{"formula": "La₂CoSi", "sg": "R3m, no. 160", "case": "neutral silicon vacancy, 28-atom supercell", "xc": "HSE03", "density of states within about 0.4 eV of the Fermi level [states/eV per atom]": 0.876}
{"formula": "(112̄0)-oriented CoPt₂Ni surface", "sg": "R3̄m, no. 166", "case": "slab thickness = 12.0 Å", "xc": "HSE", "work function [eV]": 4.62}